Calculated properties

amorphous In-Ga-Zn-O (In:Ga:Zn = 1:1:2), O atom (bonded to 2 Ga and 1 Zn; 3.06 Å from the defect) at an O vacancy (charge 0; the missing O was bonded to 2 In and 1 Ga; nearest metals Ga at 1.5 Å, In at 1.7 Å, In at 2.2 Å, Ga at 3.3 Å and Ga at 3.5 Å) by r²SCAN (remark: such values missed their lab check; a learned potential made the glass) → C_Q(¹⁷O) 5.26 MHz, η (EFG) 0.60
amorphous In-Ga-Zn-O (In:Ga:Zn = 2:1:3), O atom (neighbours Zn at 1.98 Å (which has 4 O), Ga at 2.05 Å (4 O), In at 2.12 Å (6 O), Zn at 2.13 Å (5 O); 2.41 Å from the defect) at interstitial H (charge -1; as H on metal; nearest metals Ga at 1.6 Å, In at 1.9 Å, Zn at 2.7 Å, Zn at 3.0 Å and Ga at 3.2 Å) by HSE06 on r2SCAN geometries (remark: such values missed their lab check; a learned potential made the glass; usually not the lowest form at this charge) → C_Q(¹⁷O) 4.17 MHz, η (EFG) 0.33
a-In2O3, O atom (bonded to 4 In; 3.20 Å from the defect) at interstitial H (charge -1; as a hydroxyl; nearest metals In at 2.5 Å, In at 2.6 Å, In at 2.8 Å, In at 2.8 Å and In at 3.0 Å) by LAK on r2SCAN geometries (remark: such values missed their lab check; a learned potential made the glass; it may ionize in a larger cell; metals trap two of the electrons, and in HSE06 such forms are almost never as stable as charge +1; includes a lasting rearrangement of the glass) → C_Q(¹⁷O) -2.16 MHz
a-InGaO (In:Ga = 1:1), O atom (bonded to 2 In and 1 Ga at 1.87 to 2.19 Å), quenched sample no. 7, free of defects by r²SCAN (remark: such values missed their lab check; a learned potential made the glass) → C_Q(¹⁷O) 4.77 MHz, η (EFG) 0.69
a-InGaO (In:Ga = 1:5), O atom (bonded to 2 Ga; 1.42 Å from the defect) at interstitial H (charge +1; as a hydroxyl; nearest metals Ga at 2.3 Å, Ga at 2.5 Å, In at 2.5 Å, Ga at 2.6 Å and Ga at 3.0 Å) by r²SCAN (remark: such values missed their lab check; a learned potential made the glass) → C_Q(¹⁷O) -4.93 MHz, η (EFG) 0.51
a-InZnO (In:Zn = 1:2), O atom (bonded to 3 In; 3.70 Å from the defect) at an O vacancy (charge 0; the missing O was bonded to 2 In and 2 Zn; nearest metals In at 1.8 Å, Zn at 1.8 Å, Zn at 2.5 Å, In at 2.7 Å and Zn at 3.1 Å) by HSE06 on r2SCAN geometries (remark: such values missed their lab check; a learned potential made the glass) → C_Q(¹⁷O) 3.92 MHz
a-GaZnO (Ga:Zn = 1:1), O atom (bonded to 1 Ga and 2 Zn; 3.42 Å from the defect) at an O vacancy holding one H (charge +1; as H on metal; the missing O was bonded to 1 Ga and 3 Zn; nearest metals Ga at 1.9 Å, Zn at 2.1 Å, Zn at 2.7 Å, Ga at 2.8 Å and Zn at 3.1 Å) by HSE06 on r2SCAN geometries (remark: such values missed their lab check; a learned potential made the glass) → C_Q(¹⁷O) 5.01 MHz
amorphous In-Ga-Zn-O (In:Ga:Zn = 2:3:1), O atom (bonded to 1 In and 2 Ga at 1.84 to 2.08 Å), quenched sample no. 7, free of defects by HSE06 on r2SCAN geometries (remark: such values missed their lab check; a learned potential made the glass) → C_Q(¹⁷O) 5.44 MHz
amorphous In-Ga-Zn-O (In:Ga:Zn = 1:1:4), O atom (bonded to 1 In, 1 Ga and 1 Zn; 2.92 Å from the defect) at interstitial H (charge +1; as a hydroxyl; nearest metals Zn at 2.3 Å, Ga at 2.6 Å, Ga at 2.7 Å, In at 2.9 Å and Zn at 2.9 Å) by LAK on r2SCAN geometries (remark: such values missed their lab check; a learned potential made the glass) → C_Q(¹⁷O) 4.20 MHz
a-InGaO (In:Ga = 1:2), O atom (bonded to 1 In and 2 Ga at 1.84 to 2.16 Å) (the higher in coupling of 2 such), quenched sample no. 5, free of defects by HSE06 on r2SCAN geometries (remark: such values missed their lab check; a learned potential made the glass) → C_Q(¹⁷O) 6.25 MHz
a-GaZnO (Ga:Zn = 1:5), O atom (bonded to 1 Ga and 3 Zn; 2.72 Å from the defect) at an O vacancy (charge 0; the missing O was bonded to 4 Zn; nearest metals Zn at 1.6 Å, Zn at 1.7 Å, Zn at 1.9 Å, Zn at 2.4 Å and Zn at 3.1 Å) by LAK on r2SCAN geometries (remark: such values missed their lab check; a learned potential made the glass) → C_Q(¹⁷O) -2.30 MHz
amorphous In-Ga-Zn-O (In:Ga:Zn = 4:1:1), O atom (bonded to 3 In and 1 Ga at 1.87 to 2.33 Å), quenched sample no. 6, free of defects by r²SCAN (remark: such values missed their lab check; a learned potential made the glass) → C_Q(¹⁷O) 2.67 MHz, η (EFG) 0.11
amorphous Ga-Zn oxide (Ga:Zn = 5:1), O atom (bonded to 3 Ga at 1.80 to 1.93 Å), defect-free, quenched sample 3 by HSE06 on r2SCAN geometries (remark: such values missed their lab check; a learned potential made the glass) → C_Q(¹⁷O) 5.58 MHz
a-InZnO (In:Zn = 5:1), O atom (bonded to 3 In; to 4 In without the defect; 3.67 Å from the defect) at interstitial H (charge -1; as a hydroxyl; nearest metals In at 2.5 Å, In at 2.5 Å, In at 2.6 Å, In at 2.9 Å and In at 2.9 Å) by LAK on r2SCAN geometries (remark: such values missed their lab check; a learned potential made the glass; the structure isn't a minimum in HSE06; it may ionize in a larger cell; metals trap two of the electrons, and in HSE06 such forms are almost never as stable as charge +1; includes a lasting rearrangement of the glass) → C_Q(¹⁷O) 3.16 MHz
amorphous In-Ga-Zn-O (In:Ga:Zn = 10:1:1), O atom (bonded to 4 In; 2.87 Å from the defect) at an O vacancy with one H 2.5 Å away (charge -1; as H on metal; the missing O was bonded to 2 In and 1 Ga; the metals nearest to the vacant site are In at 1.4 Å, Ga at 1.6 Å, In at 2.2 Å, In at 3.2 Å and In at 3.5 Å) by r²SCAN (remark: such values missed their lab check; a learned potential made the glass; metals trap two of the electrons, and in HSE06 such forms are almost never as stable as charge +1) → C_Q(¹⁷O) 2.72 MHz, η (EFG) 0.71
a-InZnO (In:Zn = 2:1), O atom (bonded to 3 In; 2.87 Å from the defect) at an O vacancy (charge +2; the missing O was bonded to 4 In and 1 Zn; nearest metals In at 2.3 Å, In at 2.3 Å, Zn at 2.4 Å, In at 2.4 Å and In at 2.5 Å) by LAK on r2SCAN geometries (remark: such values missed their lab check; a learned potential made the glass; the sign means little, as η is near 1) → C_Q(¹⁷O) 5.56 MHz
a-InZnO (In:Zn = 1:3), O atom (bonded to 1 In and 3 Zn at 2.02 to 2.17 Å), quenched sample no. 6, free of defects by HSE06 on r2SCAN geometries (remark: such values missed their lab check; a learned potential made the glass) → C_Q(¹⁷O) 3.38 MHz
amorphous In-Ga-Zn-O (In:Ga:Zn = 1:3:2), O atom (bonded to 2 Ga and 1 Zn; 2.24 Å from the defect) at interstitial H (charge -1; as a hydroxyl; nearest metals Ga at 2.4 Å, Ga at 2.7 Å, Ga at 2.7 Å, In at 2.7 Å and In at 2.8 Å) by r²SCAN (remark: such values missed their lab check; a learned potential made the glass; metals trap two of the electrons, and in HSE06 such forms are almost never as stable as charge +1) → C_Q(¹⁷O) 4.30 MHz, η (EFG) 0.31
amorphous In-Ga-Zn oxide (In:Ga:Zn = 1:4:1), O atom (bonded to 1 In and 2 Ga; 2.69 Å from the defect) at an O vacancy with one H 2.0 Å away (charge -1; as H on metal; the missing O was bonded to 1 In and 2 Ga; the metals nearest to the vacant site are Ga at 1.5 Å, In at 1.6 Å, Ga at 2.3 Å, Ga at 3.3 Å and Zn at 3.6 Å) by HSE06 on r2SCAN geometries (remark: such values missed their lab check; a learned potential made the glass; metals trap two of the electrons, and in HSE06 such forms are almost never as stable as charge +1) → C_Q(¹⁷O) 4.65 MHz
amorphous InGaZnO4 (cooled at 270 K/ps), O atom (bonded to 2 In and 2 Ga; 3.16 Å from the defect) at an O vacancy with one H 4.0 Å away (charge -1; as H on metal; the missing O was bonded to 2 In and 1 Ga; the metals nearest to the vacant site are Zn at 1.7 Å, In at 2.0 Å, In at 2.5 Å, Zn at 3.0 Å and Ga at 3.5 Å) by r²SCAN (remark: such values missed their lab check; a learned potential made the glass; it may ionize in a larger cell; metals trap two of the electrons, and in HSE06 such forms are almost never as stable as charge +1) → C_Q(¹⁷O) 3.40 MHz, η (EFG) 0.58
amorphous In-Ga-Zn-O (In:Ga:Zn = 3:1:1), O atom (bonded to 3 In and 1 Zn; 3.80 Å from the defect) at an O vacancy (charge 0; the missing O was bonded to 2 In and 2 Zn; nearest metals Zn at 1.6 Å, Zn at 1.8 Å, In at 1.8 Å, In at 2.5 Å and Zn at 3.7 Å) by r²SCAN (remark: such values missed their lab check; a learned potential made the glass) → C_Q(¹⁷O) -1.54 MHz, η (EFG) 0.47
a-InZnO (In:Zn = 1:1), O atom (of a hydroxyl; neighbours Zn at 2.08 Å (which has 4 O), In at 2.25 Å (5 O), In at 2.39 Å (6 O); H at 1.002 Å; 1.0 Å from the defect) at interstitial H (charge -1; as a hydroxyl; nearest metals In at 2.6 Å, Zn at 2.6 Å, In at 2.6 Å, In at 2.9 Å and Zn at 2.9 Å) by r²SCAN (remark: such values missed their lab check; a learned potential made the glass; metals trap two of the electrons, and in HSE06 such forms are almost never as stable as charge +1; includes a lasting rearrangement of the glass) → C_Q(¹⁷O) -4.12 MHz, η (EFG) 0.66
a-Ga2O3, O atom (bonded to 4 Ga; to 3 Ga without the defect; 3.82 Å from the defect) at an O vacancy (charge +2; the missing O was bonded to 3 Ga; nearest metals Ga at 1.7 Å, Ga at 2.1 Å, Ga at 2.8 Å, Ga at 3.1 Å and Ga at 3.6 Å) by r²SCAN (remark: such values missed their lab check; a learned potential made the glass; includes a lasting rearrangement of the glass) → C_Q(¹⁷O) 3.50 MHz, η (EFG) 0.75
amorphous In-Ga-Zn-O (In:Ga:Zn = 3:2:1), O atom (bonded to 2 In and 2 Zn; 3.75 Å from the defect) at an O vacancy holding one H (charge +1; as H on metal; the missing O was bonded to 2 In, 1 Ga and 1 Zn; nearest metals Ga at 1.8 Å, Zn at 2.1 Å, In at 2.2 Å, In at 2.5 Å and In at 3.4 Å) by r²SCAN (remark: such values missed their lab check; a learned potential made the glass) → C_Q(¹⁷O) -1.71 MHz, η (EFG) 0.46
a-InGaO (In:Ga = 2:1), O atom (bonded to 4 In at 2.05 to 2.32 Å), quenched sample no. 6, free of defects by HSE06 on r2SCAN geometries (remark: such values missed their lab check; a learned potential made the glass) → C_Q(¹⁷O) 2.11 MHz
a-GaZnO (Ga:Zn = 1:2), O atom (bonded to 1 Ga and 2 Zn; 3.75 Å from the defect) at an O vacancy (charge +2; the missing O was bonded to 3 Zn; nearest metals Zn at 2.1 Å, Zn at 2.7 Å, Zn at 2.7 Å, Ga at 3.2 Å and Zn at 3.3 Å) by LAK on r2SCAN geometries (remark: such values missed their lab check; a learned potential made the glass; includes a lasting rearrangement of the glass) → C_Q(¹⁷O) 4.53 MHz
amorphous In-Ga-Zn-O (In:Ga:Zn = 1:2:1), O atom (bonded to 1 In, 1 Ga and 1 Zn; 3.11 Å from the defect) at an O vacancy (charge 0; the missing O was bonded to 2 In and 1 Ga; nearest metals Zn at 1.5 Å, Ga at 1.8 Å, In at 2.2 Å, In at 2.4 Å and In at 3.7 Å) by r²SCAN (remark: such values missed their lab check; a learned potential made the glass) → C_Q(¹⁷O) 5.48 MHz, η (EFG) 0.10
a-InZnO (In:Zn = 1:5), O atom (bonded to 4 Zn; 3.06 Å from the defect) at an O vacancy (charge +2; the missing O was bonded to 4 Zn; nearest metals Zn at 2.0 Å, Zn at 2.1 Å, Zn at 2.3 Å, Zn at 2.5 Å and Zn at 3.3 Å) by HSE06 on r2SCAN geometries (remark: such values missed their lab check; a learned potential made the glass; includes a lasting rearrangement of the glass) → C_Q(¹⁷O) 1.72 MHz
amorphous In-Ga-Zn oxide (In:Ga:Zn = 1:3:6), O atom (bonded to 2 Ga and 1 Zn; 2.90 Å from the defect) at an O vacancy holding one H (charge +1; as H on metal; the missing O was bonded to 2 Ga and 1 Zn; nearest metals Ga at 1.8 Å, Ga at 1.8 Å, Zn at 2.6 Å, Zn at 3.2 Å and Ga at 3.4 Å) by HSE06 on r2SCAN geometries (remark: such values missed their lab check; a learned potential made the glass) → C_Q(¹⁷O) 5.30 MHz
amorphous In-Ga-Zn oxide (In:Ga:Zn = 2:1:1), O atom (bonded to 1 Ga and 2 Zn; to 1 Ga and 3 Zn without the defect; 3.34 Å from the defect) at an O vacancy (charge +2; the missing O was bonded to 1 In, 2 Ga and 1 Zn; nearest metals Ga at 2.1 Å, Ga at 2.3 Å, In at 2.7 Å, Ga at 3.0 Å and Zn at 3.0 Å) by HSE06 on r2SCAN geometries (remark: such values missed their lab check; a learned potential made the glass; includes a lasting rearrangement of the glass) → C_Q(¹⁷O) 5.65 MHz
a-GaZnO (Ga:Zn = 2:1), O atom (bonded to 3 Ga at 1.83 to 2.03 Å), quenched sample no. 7, free of defects by r²SCAN (remark: such values missed their lab check; a learned potential made the glass) → C_Q(¹⁷O) 5.88 MHz, η (EFG) 0.62
amorphous In-Ga-Zn oxide (In:Ga:Zn = 5:1:3), O atom (bonded to 3 In and 1 Zn; 2.66 Å from the defect) at interstitial H (charge -1; as a hydroxyl; nearest metals Zn at 2.5 Å, Zn at 2.8 Å, In at 2.8 Å, In at 2.8 Å and Zn at 2.8 Å) by r²SCAN (remark: such values missed their lab check; a learned potential made the glass; it may ionize in a larger cell; metals trap two of the electrons, and in HSE06 such forms are almost never as stable as charge +1; includes a lasting rearrangement of the glass) → C_Q(¹⁷O) 3.19 MHz, η (EFG) 0.65